Calculated properties

Calculations on a 5-layer stack of WS2 in AbA BcB AbA BcB AbA stacking (sites lettered from the bottom, anions in capitals) with optB86b-vdW (remark: not checked against measurements) yield a calculated bandgap energy of 1.1 eV.
Calculations on FE-phase HfO2 (Pca21) with [Y] = 6.25% of cation sites, compensating [V_O] = 1.56% of O sites and the dopants filling consecutive cation c-planes one by one (stress-free, Hf30Y2O63 cell) with HSE06 hybrid DFT (remark: not checked against measurements) yield a calculated bandgap energy (counting any defect levels) of 4.9 eV.
With HSE06 on r2SCAN+rVV10 geometries, we obtain for the 180° domain wall on the (31-40) plane in wurtzite BeO (an IDB* with a kink every 3½ cells, whose step moves those kinks, at +4% biaxial strain across the polar axis) (remark: not checked against measurements; small changes of the gap are unreliable) a calculated bandgap energy (of a single domain, on the supercell's k-mesh) of 8.8 eV, a calculated bandgap energy (with the walls, on the supercell's k-mesh) of 8.7 eV, an E_VBM − E_VBM(single domain) of 0.05 eV and a CBM relative to the single-domain CBM of -0.03 eV.
With HSE06 on r2SCAN+rVV10 geometries, we obtain for the 180° DW on (100) in o-ZrO2 (Pca21) (with the tetragonal pattern kept and the polar layers in register, at +2% biaxial strain across the polar axis) (remark: not checked against measurements) a calculated bandgap energy (of a single domain, on the supercell's k-mesh) of 5.5 eV, a calculated bandgap energy (with the walls, on the supercell's k-mesh) of 5.5 eV, an E_VBM − E_VBM(single domain) of -0.01 eV and a CBM relative to the single-domain CBM of -0.01 eV.
With HSE06 on r2SCAN+rVV10 geometries, we obtain for wurtzite Al0.67Sc0.33N doped with 2.08% Lu on the cation sites (stress-free, one quasi-random Al31Sc16LuN48 cell, lowest unconstrained path found for polarization reversal in 48 formula units) a calculated bandgap energy (at the transition state) of 3.9 eV.
Calculations on rocksalt-structured GaN with substitutional Sc at a cation fraction of 25% (stress-free, one quasi-random Ga36Sc12N48 cell) with HSE06 on r2SCAN+rVV10 geometries (remark: this method missed its lab check) yield a calculated bandgap energy (counting any defect levels) of 2.7 eV.
Calculations on P42/nmc-phase Hf0.5Zr0.5O2 with 3.12% La and 3.12% Ga cation substitution, compensated by vacancies on 1.56% of the O sites (stress-free, one quasi-random Hf15Zr15LaGaO63 cell) with r2SCAN+rVV10 (remark: not checked against measurements) yield a calculated bandgap energy (counting any defect levels) of 4.6 eV.
Calculations on wurtzite Ga0.75Sc0.25N doped with 8.33% Gd on the cation sites (stress-free, one quasi-random Ga32Sc12Gd4N48 cell, uniform polarization reversal through the layered hexagonal structure) with HSE06 on r2SCAN+rVV10 geometries (remark: 4f levels left out) yield a calculated bandgap energy (at the transition state) of 2.5 eV.
With HSE06 on r2SCAN+rVV10 geometries, we obtain for polar orthorhombic (Pca21) Hf0.5Zr0.5O2 with Sc on 6.25% of the cation sites and compensating vacancies on 1.56% of the O sites ((001) film at +1% biaxial strain, one quasi-random Hf15Zr15Sc2O63 cell) (remark: not checked against measurements) a calculated bandgap energy (counting any defect levels) of 5.0 eV.
With HSE06 on r2SCAN+rVV10 geometries, we obtain for wurtzite AlN doped with 25% In on the cation sites (stress-free, one quasi-random Al36In12N48 cell, uniform polarization reversal through the layered hexagonal structure) a calculated bandgap energy (at the transition state) of 3.0 eV.
Calculations on 2D SnTe (monolayer, SnS prototype) (at -2% strain along the armchair axis with the other axis held, relaxed from a polar start) with r2SCAN+rVV10 (remark: not checked against measurements) yield a calculated bandgap energy of 0.8 eV.
With HSE06 on r2SCAN+rVV10 geometries, we obtain for a rutile TiO2/HfO2 (001) superlattice (3 and 3 cation planes in turn, stress-free, space group Pm) (remark: not checked against measurements; functionals give different space groups) a calculated bandgap energy of 3.9 eV.